Task: estimate the r²SCAN+rVV10+SOC result for the (101) surface of LaNbO4 (I41/a) (9.7 Å film).
Answer: electron affinity 0.91 eV

Q: What does HSE06 give for the (11-20) surface of CsRbCd2P2 (P-3m1) (8.8 Å film)?
A: The electron affinity is 2.15 eV.

Q: What does rVV10 give for a neutral S antisite on the Se site (next to 2 Hf and 1 Zr) in a sheet of ZrHf2S2Se4 (simulation box of 27 atoms)?
A: The electron affinity is 5.13 eV.

Q: What does HSEsol give for a (11-20)-oriented film of Rb4BeP2 (rubidium beryllium phosphide) (roughly 9 angstroms thick, using the ordered phase's crystallographic axes, outermost beryllium atoms replaced by magnesium)?
A: The electron affinity is 2.14 eV.

Task: estimate the r2SCAN result for a (1 0 0)-oriented surface of Al2MoO6 (aluminum molybdenum oxide) (P4_2/mnm, #136) (t_film = 9.0 Å).
Answer: electron affinity 6.74 eV

Task: estimate the PBEsol result for a (1 0 0)-oriented surface of BaSn2Te3 (barium tin telluride) (C2/c, #15) (t_film = 14.0 Å).
Answer: electron affinity 4.46 eV

Task: estimate the HSE06+D3(BJ) result for a two-dimensional crystal of CaSn2S5 (calcium tin sulfide) (Pmmn, #59) (number of layers: 1).
Answer: electron affinity 4.57 eV

Task: estimate the LDA result for Ba4SbBr5(1 1 0) surface (C2/m, #12) (t_film = 9.5 Å).
Answer: electron affinity 2.93 eV

Task: estimate the PBEsol result for Hg3S2Se(11-20) surface (P3m1, #156) (t_film = 6.3 Å).
Answer: electron affinity 4.65 eV

Task: estimate the HSE06 result for the (100) surface of SrO2 (Immm) (10.5 Å film).
Answer: electron affinity 0.82 eV

Q: What does r2SCAN give for a (0 1 0)-oriented surface of FrLi2As (francium lithium arsenide) (Pmmn, #59) (t_film = 7.0 Å)?
A: The electron affinity is 1.80 eV.

Task: estimate the r2SCAN result for a (11-20)-oriented surface of AgInSe2 (silver indium selenide) (P3m1, #156) (t_film = 4.3 Å).
Answer: electron affinity 3.82 eV

Q: What does r2SCAN give for SnPb4Se2Te3(0 1 0) surface (Imm2, #44) (t_film = 12.6 Å)?
A: The electron affinity is 3.31 eV.

Task: estimate the r²SCAN+D3(BJ) result for a (1 0 0)-oriented surface of CdHgZnS3 (cadmium mercury zinc sulfide) (P2_1, #4) (t_film = 18.1 Å).
Answer: electron affinity 4.45 eV

Q: What does rev-vdW-DF2 give for the (001) surface of MgCd2S3 (Immm) (11.3 Å film)?
A: The electron affinity is 5.15 eV.

Q: What does BEEF-vdW give for a (1 0 0)-oriented surface of SrZnO2 (strontium zinc oxide) (Pnma, #62) (t_film = 5.8 Å) (remark: doubtful: the cells may differ in a second way, such as a distortion that only some of them made, so their differences needn't come from the stated change)?
A: The electron affinity is 3.91 eV.

Task: estimate the HSEsol+SOC result for the (110) surface of SrReO3 (C2/m) (15.6 Å film).
Answer: electron affinity 2.39 eV

Task: estimate the PBEsol result for Pb6S5Te(1 1 0) surface (P2/m, #10) (t_film = 3.7 Å).
Answer: electron affinity 3.77 eV

Task: estimate the MGGAC result for a sheet of CrPS3Te.
Answer: electron affinity 5.23 eV

Task: estimate the rVV10 result for a two-dimensional crystal of Sb2S3 (P2_1/c, #14) (N = 4 layers).
Answer: electron affinity 4.34 eV

Task: estimate the MS1 result for a (0 0 1)-oriented surface of MgPb2S3 (magnesium lead sulfide) (Immm, #71) (t_film = 12.2 Å).
Answer: electron affinity 3.17 eV

Q: What does PBEsol give for a (1 0 0)-oriented surface of Cd2Hg2ZnSe5 (cadmium mercury zinc selenide) (I-4m2, #119) (t_film = 6.4 Å)?
A: The electron affinity is 4.40 eV.

Task: estimate the HISS result for a neutral S vacancy (6-fold site) in a sheet of CaBi2S4 (calcium bismuth sulfide) (simulation box of 28 atoms) (remark: doubtful).
Answer: electron affinity 5.21 eV

Task: estimate the PBEsol result for Ca2NCl(11-20) surface (P6_3/mmc, #194) (t_film = 9.0 Å).
Answer: electron affinity 1.80 eV